Task: estimate the vdW-DF3-opt1 result for the (1 1 0) surface plane of Au5In [P2/m, no. 10] (film 11.4 angstroms in thickness) (remark: doubtful: it includes the strain energy of another functional's geometry).
Answer: surface energy 0.9 J/m²

Task: estimate the r2SCAN+SOC result for the (1 0 0) surface plane of ordered Cd0.5Zn0.5S [P-4m2, no. 115] (film 17.7 angstroms in thickness) (remark: doubtful: it includes the strain energy of another functional's geometry).
Answer: surface energy 0.5 J/m²

Q: What does r2SCAN+rVV10 give for the (1 1 0) surface plane of NbPdSi [Pnma, no. 62] (film 4.9 angstroms in thickness) (remark: doubtful: it includes the strain energy of another functional's geometry)?
A: The surface energy is 2.5 J/m².

Task: estimate the PBEsol result for the (0 0 1) surface plane of Sn2Se3 [Pnma, no. 62] (film 21.4 angstroms in thickness).
Answer: surface energy 0.1 J/m²

Q: What does mBEEF give for the (1 1 0) surface plane of Ta2MnFe [Fm-3m, no. 225] (film 4.3 angstroms in thickness) (remark: doubtful: it includes the strain energy of another functional's geometry)?
A: The surface energy is 2.7 J/m².

Q: What does r2SCAN+rVV10 give for the (1 0 0) surface plane of Rb2PdH4 [I4/mmm, no. 139] (film 6.0 angstroms in thickness) (remark: doubtful: it includes the strain energy of another functional's geometry)?
A: The surface energy is 0.3 J/m².

Task: estimate the TM result for the (1 1 0) surface plane of PdAg4Sn [C2/m, no. 12] (film 7.6 angstroms in thickness) (remark: doubtful: it includes the strain energy of another functional's geometry).
Answer: surface energy 1.2 J/m²

Q: What does LDA give for the (1 0 0) surface plane of Pb2SnS3 [Immm, no. 71] (film 4.1 angstroms in thickness)?
A: The surface energy is 0.4 J/m².

Task: estimate the r2SCAN+D3(BJ) result for the (1 1 0) surface plane of MoCu5 [P4/mmm, no. 123] (film 9.0 angstroms in thickness).
Answer: surface energy 2.6 J/m²

Q: What does r2SCAN give for the (0 1 0) surface plane of Ta3W2C5 [Immm, no. 71] (film 8.8 angstroms in thickness)?
A: The surface energy is 1.3 J/m².

Q: What does HSE12s give for the (1 0 1) surface plane of Ti4CrGe3 [I4/mcm, no. 140] (film 4.4 angstroms in thickness) (remark: doubtful: it includes the strain energy of another functional's geometry)?
A: The surface energy is 2.0 J/m².

Q: What does PET-OMat-S (machine-learned potential) give for the (001) surface of Fe3Co2Pt4 [C2/m] (15.0 Å film)?
A: The surface energy is 2.1 J/m².

Task: estimate the r2SCAN result for the (1 1 0) surface plane of LiTaIrAl [F-43m, no. 216] (film 15.1 angstroms in thickness).
Answer: surface energy 2.5 J/m²

Q: What does SG4 give for the (100) surface of YRh3P [I4mm] (3.9 Å film) (remark: doubtful: it includes the strain energy of another functional's geometry)?
A: The surface energy is 1.9 J/m².

Task: estimate the PET-MAD-S 1.6 (machine-learned potential) result for the (1 0 0) surface plane of Sc4AsTe3 [I4/mmm, no. 139] (film 8.5 angstroms in thickness).
Answer: surface energy 0.4 J/m²

Task: estimate the PBEsol result for the (1 1 0) surface plane of VW3Cr4 [P4/mmm, no. 123] (film 8.4 angstroms in thickness).
Answer: surface energy 3.5 J/m²

Task: estimate the r2SCAN+D3(BJ)-ATM result for the (010) surface of wolframite-type MgMoO4 [P2/c] (17.1 Å film).
Answer: surface energy 0.7 J/m²

Task: estimate the LDA result for the (1 1 0) surface plane of ScHfCo2 [P4/mmm, no. 123] (film 6.6 angstroms in thickness) (remark: doubtful: it includes the strain energy of another functional's geometry).
Answer: surface energy 2.3 J/m²

Task: estimate the HSE06 result for the (0 0 1) surface plane of Pd6Au5Ag [P2/m, no. 10] (film 20.6 angstroms in thickness) (remark: doubtful: it includes the strain energy of another functional's geometry).
Answer: surface energy 1.1 J/m²

Task: estimate the r2SCAN result for the (1 1 0) surface plane of SrTiF6 [Fm-3m, no. 225] (film 9.1 angstroms in thickness).
Answer: surface energy 0.5 J/m²

Q: What does HSE06 give for the (010) surface of Ba2AuCu [Amm2] (6.8 Å film) (remark: doubtful: it includes the strain energy of another functional's geometry)?
A: The surface energy is 0.5 J/m².

Task: estimate the r2SCAN result for the (1 0 0) surface plane of ordered AlAs0.6Sb0.4 [Imm2, no. 44] (film 8.3 angstroms in thickness).
Answer: surface energy 0.7 J/m²

Q: What does PET-OMat-S (machine-learned potential) give for the (010) surface of Zr2PtGe [P21/m] (7.8 Å film)?
A: The surface energy is 1.6 J/m².

Q: What does HSE06 give for the (11-20) surface plane of BaRh2Zn [R3m, no. 160] (film 4.4 angstroms in thickness) (remark: doubtful: it includes the strain energy of another functional's geometry)?
A: The surface energy is 1.1 J/m².

Task: estimate the PBEsol result for the (1 1 0) surface plane of Zr2Pt2GaSb [I-42d, no. 122] (film 6.6 angstroms in thickness).
Answer: surface energy 1.9 J/m²

Task: estimate the PBEsol result for the (11-20) surface plane of RbLiSnCl6 [P312, no. 149] (film 13.0 angstroms in thickness).
Answer: surface energy 0.2 J/m²

Task: estimate the PBEsol+U result for the (11-20) surface plane of Mg2Zn3S2Te3 [R3m, no. 160] (film 8.4 angstroms in thickness) (remark: doubtful: it includes the strain energy of another functional's geometry).
Answer: surface energy 0.3 J/m²

Q: What does PET-OMat-S (machine-learned potential) give for the (11-20) surface plane of LaPdCuGa [R3m, no. 160] (film 6.5 angstroms in thickness)?
A: The surface energy is 1.0 J/m².

Q: What does PBEsol give for the (0 0 1) surface plane of ScHfAg [Pnma, no. 62] (film 18.1 angstroms in thickness)?
A: The surface energy is 2.2 J/m².

Task: estimate the PBEsol result for the (1 0 0) surface plane of MgIr8 [I4/mmm, no. 139] (film 8.2 angstroms in thickness).
Answer: surface energy 3.3 J/m²

Task: estimate the PBEsol+D4 result for the (11-20) surface plane of ordered MgSe0.5Te0.5 [R-3m, no. 166] (film 10.0 angstroms in thickness).
Answer: surface energy 0.8 J/m²

Q: What does HISS give for the (11-20) surface of CaHgBr2 [R-3m] (10.4 Å film) (remark: doubtful: it includes the strain energy of another functional's geometry)?
A: The surface energy is 0.2 J/m².